Simulation summary

crystal  system  functional  remark  height of the mobile cation above the layer's middle [Å]
CuGaP2Se6 monolayer isostructural with monolayer CuInP2S6  relaxed from a polar start, dipole pointing up  DFT-LDA  the same calculation in r2SCAN+rVV10 missed its lab check; another form is lower than the polar one  1.222
AgInP2Se6 monolayer isostructural with monolayer CuInP2S6  relaxed from a polar start, dipole pointing down  r2SCAN+rVV10  this method missed its lab check; it has no polar well  -0.007